1. RbLa<sub>2</sub>Br<sub>4</sub>Cl (I4/mcm, No. 140): r2SCAN meta-GGA formation energy -2.1 eV/atom
2. BiSbO3 (I41md): DFT (PBE) cell volume per atom 19 Å3/atom
3. SrMgP<sub>2</sub>Se<sub>6</sub> (P-31c, No. 163): HSEsol theoretical band gap 3.2 eV
4. Heusler Ru<sub>2</sub>FeSn: r²SCAN+rVV10 magnetic moment 1.1 Bohr magnetons per atom; vs experimental value: saturation moment per atom 0.825 μB (Heusler, 77 K, in a field of 7 kOe)
5. La<sub>3</sub>Mn<sub>4</sub>O<sub>12</sub> (I4/mmm, No. 139): r2SCAN meta-GGA cell volume per atom 12 Å3/atom
6. Cs4Cu2Fe4O9 (P-1): r²SCAN+rVV10 largest atom-resolved magnetic moment 3.48 μ_B, saturation magnetization 0.00 T, min(E<sub>non</sub>-FM) − E<sub>FM</sub> -449 meV per magnetic atom
7. PdTe<sub>2</sub>Cl<sub>6</sub> (P-1, No. 2): optB86b-vdW formation energy -0.7 eV/atom
8. Cs<sub>2</sub>ZrO<sub>3</sub> (Cmcm, No. 63): HSEsol formation energy -2.6 eV/atom
9. La<sub>2</sub>MnFeSi<sub>4</sub> (Amm2, No. 38): r2SCAN meta-GGA (remark: the magnetic order is undecided) magnetic moment 0.7 Bohr magnetons per atom
10. NaTl<sub>2</sub>InF<sub>6</sub> (R3, No. 146): PBE0 theoretical direct gap E<sub>g</sub>^dir 6.14 eV, volumetric mass density 5.86 g/cc, energy above the lowest-energy combination of other phases 46 meV atom⁻¹
11. Rb2FeO3 (Cmcm): r²SCAN+U volumetric mass density 3.79 g/cc, energy above the lowest-energy combination of other phases 39 meV atom⁻¹
12. LiLaS<sub>2</sub> (R-3m, No. 166): r2SCAN meta-GGA ε<sub>∞</sub> (r2SCAN) 5.40
13. V<sub>2</sub>Ru (I4/mmm, No. 139): r²SCAN+rVV10 volumetric mass density 8.58 g/cc, atomization energy per atom 5.89 eV/atom, electronic DOS g(E<sub>F</sub>) 0.666 per eV per atom
14. LaIr<sub>3</sub>B<sub>2</sub> (P6/mmm, No. 191): r2SCAN meta-GGA magnetic moment 0.0 Bohr magnetons per atom
15. RbTcN<sub>2</sub> (I-42d, No. 122): r²SCAN+rVV10 magnetic moment 0.0 Bohr magnetons per atom
16. La<sub>3</sub>LuGe<sub>3</sub> (R3c, No. 161): r2SCAN meta-GGA formation energy -0.9 eV/atom
17. Pb2CrI6 (P-1): r²SCAN+rVV10 largest atom-resolved magnetic moment 3.71 μ_B, saturation magnetization 0.00 T, min(E<sub>non</sub>-FM) − E<sub>FM</sub> -4 meV per magnetic atom
18. Li<sub>2</sub>BaTiO<sub>4</sub> (Ama2, No. 40): HSE06 hybrid DFT theoretical band gap 6.1 eV
19. YPtZn2 (Cmcm): r2SCAN meta-GGA magnetic moment 0.0 Bohr magnetons per atom
20. DyAgS2 (R-3m): vdW-DF3-opt2 volumetric mass density 6.65 g/cc, energy above the lowest-energy combination of other phases 55 meV atom⁻¹
21. LaMo<sub>2</sub>Re<sub>2</sub>Si<sub>2</sub> (Cmmm, No. 65): r2SCAN meta-GGA G-modulus 101 GPa, Young's modulus 247 GPa
22. LuMnPO (P4/nmm, No. 129): r2SCAN meta-GGA magnetic moment 0.0 Bohr magnetons per atom
23. W3Se2Br12 (C2/m): r²SCAN+rVV10 volumetric mass density 5.64 g/cc, energy above the lowest-energy combination of other phases 11 meV atom⁻¹, atomization energy per atom 3.40 eV/atom
24. SrOs<sub>2</sub>O<sub>6</sub> (P-31m, No. 162): r2SCAN meta-GGA volumetric mass density 7.43 g/cc, energy above the lowest-energy combination of other phases 18 meV atom⁻¹, atomization energy per atom 5.57 eV/atom
25. KU<sub>2</sub>O<sub>6</sub> (P4<sub>2</sub>/mmc, No. 131): r²SCAN+U (remark: the magnetic order is undecided) largest atom-resolved magnetic moment 0.91 μ_B, saturation magnetization 0.08 T, min(E<sub>non</sub>-FM) − E<sub>FM</sub> 0.0 meV per magnetic atom
26. KAlSe<sub>2</sub> (I4/mcm, No. 140): r²SCAN+rVV10 magnetic moment 0.0 Bohr magnetons per atom
27. LiYScCu<sub>2</sub> (P4<sub>2</sub>/mnm, No. 136), no spin: r2SCAN meta-GGA formation energy -0.1 eV/atom
28. HfPtGa (F-43m, No. 216): r2SCAN meta-GGA theoretical band gap 0.0 eV
29. MnTiO<sub>3</sub> (R3c, No. 161): PBEsol+DMFT at 600 K, paramagnetic max. local √⟨m_z²⟩ (DMFT) 4.84 μ_B, maximum persistent local magnetic moment along one axis in the paramagnetic state (DMFT) 4.8 μ_B
30. CuRhSe<sub>2</sub> (P-3m1, No. 164): r²SCAN+rVV10 theoretical band gap 0.0 eV
31. ZrOsSe (F-43m): r²SCAN+rVV10 cell volume per atom 19 Å3/atom
32. Li6VCl8 (Fm-3m): r2SCAN meta-GGA largest atom-resolved magnetic moment 2.47 μ_B, saturation magnetization 0.00 T, min(E<sub>non</sub>-FM) − E<sub>FM</sub> -1 meV per magnetic atom